Computed values

When TaVS5 [Pmm2] (at 3 GPa) is calculated with DFT-LDA, the largest V–ligand distance in the first coordination shell is 2.500 Å and the ΔV/V is -2.988 %.
We ran DFT (PBEsol) on a sheet of Al2SeS and found that its average distance from each atom to its closest neighbor is 2.347 Å, its thickness d from the bottommost to the topmost atom is 5.022 Å, its unit-cell edge length a is 3.629 Å, its unit-cell edge length b is 6.276 Å and its average distance from the Al site to its 4 nearest neighbors is 2.430 Å.